Simulation summary

## rhombohedral MnV₂S₃ (manganese vanadium sulfide) (R-3c)
PBEsol+DMFT at 600 K, paramagnetic results
max. local √⟨m_z²⟩ (DMFT): 4.72 μ_B
largest persistent on-site moment along one axis in the paramagnetic DMFT solution: 4.68 μ_B
paramagnetic bandgap E_g calculated with DMFT: 1.1 eV

## Fe2AlO4 (C2/c)
PBEsol+DMFT at 600 K, paramagnetic results
max. local √⟨m_z²⟩ (DMFT): 4.84 μ_B
largest persistent on-site moment along one axis in the paramagnetic DMFT solution: 4.82 μ_B

## orthorhombic Ti₃RuO₈ (titanium ruthenium oxide) (Immm)
r2SCAN+DMFT at 600 K, paramagnetic results
max. local √⟨m_z²⟩ (DMFT): 2.03 μ_B
largest persistent on-site moment along one axis in the paramagnetic DMFT solution: 1.67 μ_B

## orthorhombic AlMoB₂O₆ (Pnn2)
r2SCAN+DMFT at 600 K, paramagnetic results
max. local √⟨m_z²⟩ (DMFT): 2.99 μ_B
largest persistent on-site moment along one axis in the paramagnetic DMFT solution: 2.90 μ_B

## tetragonal TaMo₂O₆ (tantalum molybdenum oxide) (P4₂nm)
r2SCAN+DMFT at 600 K, paramagnetic results
max. local √⟨m_z²⟩ (DMFT): 2.87 μ_B
largest persistent on-site moment along one axis in the paramagnetic DMFT solution: 2.67 μ_B

## VS (Pmmn)
PBEsol+DMFT at 600 K, paramagnetic results
max. local √⟨m_z²⟩ (DMFT): 3.02 μ_B
largest persistent on-site moment along one axis in the paramagnetic DMFT solution: 2.88 μ_B
paramagnetic bandgap E_g calculated with DMFT: 0.6 eV